First-principles data

crystal; space group; case; functional; remark; result
diamond cubic Si; Fd-3m; Al on Si's site next to interstitial Si, net spin 1 μB at charge +2 and 0 μB at charge +1; HSE06; "it has rearranged away from the named sites; such values missed their lab check"; "E(q = +2, R_eq of q = +1) − E(q = +2, R_eq of q = +2) 0.01 eV; Huang-Rhys parameter for charge state +2, from the relaxed geometry of charge state +1 0.32; effective mode energy in charge state +2, one-dimensional +2/+1 configuration coordinate 34 meV; E(q = +1, R_eq of q = +2) − E(q = +1, R_eq of q = +1) 0.01 eV; Huang-Rhys parameter for charge state +1, from the relaxed geometry of charge state +2 0.31; effective mode energy in charge state +1, one-dimensional +2/+1 configuration coordinate 33 meV"
amorphous indium gallium zinc oxide with an atomic ratio of In:Ga:Zn = 3:1:1; -; In atom (bonded to 6 O at 2.09 to 2.49 Å), quenched structure 5, no defects; HSE06 on r2SCAN geometries; "such values missed their lab check, which had only other elements; a learned potential made the glass"; ¹¹⁵In NQCC (C_Q) 255 MHz
amorphous In-Ga-Zn oxide (In:Ga:Zn = 3:2:1); -; "O atom (of a hydroxyl; neighbours Ga at 1.97 Å (which has 5 O), In at 2.22 Å (6 O), In at 2.36 Å (6 O); H at 1.007 Å; 1.01 Å from the defect) at interstitial H (charge -1; as a hydroxyl; nearest metals Ga at 2.4 Å, In at 2.7 Å, Ga at 2.8 Å, Ga at 3.0 Å and Ga at 3.0 Å)"; LAK ΔSCF on r2SCAN geometries; "a learned potential made the glass; metals trap two of the electrons, and in HSE06 such forms are almost never as stable as charge +1; without the cell's charged background, about 0.2 eV higher per unit of positive charge"; O 1s core-level binding energy shift relative to the O average in the defect-free film 1.13 eV
reaction Mo(PhEt)2* → Mo(PhEt)* + PhEt* on Mo(110) precovered with 4.6 O per nm²; -; 1.75 nm² cell, PhEt: ethylbenzene; harmonic transition-state theory on r2SCAN+rVV10//rev-vdW-DF2; "the same calculation in rev-vdW-DF2 missed its lab check on clean surfaces' barriers; the path may rise further; any barrier to entering the layer is left out; only an estimate, as no saddle converged; may be too fast, as any rise to the separated fragments isn't counted"; log10(reaction probability per collision from the gas) at 300 °C, site blocking by the layer ignored 0.0
OH adsorbed on GaAs(110), with one OH on each top Ga and one H on each top As; -; molecularly adsorbed at 0.74 per nm²; RPBE-D3//r2SCAN+rVV10; "not checked against measurements; the surface is metastable, as it has a lower form; at best metastable, as a reacted form is lower in r2SCAN+rVV10; a bond of the surface opens"; energy of adsorption, negative when adsorption is favorable -1.60 eV
gaseous Rh(iPr-amd)(C2H4)⁻; -; doublet, anion of: (N,N'-diisopropylacetamidinato)(ethylene)rhodium; ωB97X-D3(BJ); -; "shortest centre–ligand Rh–N bond distance 2.218 angstrom; maximum centre-to-ligand Rh–N distance 2.226 angstrom; Rh(center)–C(ligand) distance 2.055 angstrom; C2H4-Rh-N angle 150 degrees; bond angle ∠(N–Rh–N) 59 °"
gas-phase protolysis TaH3Cp2 + N2H4 → TaH2(NH2NH)Cp2 + H2; -; -; ωB97X-D3(BJ); -; "molar reaction entropy Δ_rS at T = 298 K and p = 1 bar -40.2 J/(mol K); ΔZPE_rxn -17.3 kJ/mol"
O vacancy with added N near the interface of amorphous HfO2 on monolayer WS2; -; within non-crystalline HfO2, 1.1 Å from interface no. 1; TASK; "one site in one model; one charge is only metastable; the defect moves or rebonds away from this site; the same calculation in HSE06 missed its lab check"; "E_t − E_V (+3/+1, ML WS2) -0.12 eV; E_t − E_V (+2/+1, ML WS2) -0.31 eV"